Computed values

Task: estimate the PBE+D3(BJ) result for a two-dimensional crystal of Hf3S4Se2 (C2/m, No. 12) (layer count 2).
Answer: cleavage energy 0.41 J/m^2